Computed values

formula & system & theory & Sr–Br distance (center to ligand) [Å] & angle subtended at Sr by two Br atoms [deg] \\
\hline
gaseous SrBr2⁺ & doublet, cation of: strontium dibromide & ωB97X-D3(BJ) & 2.760 & 63 \\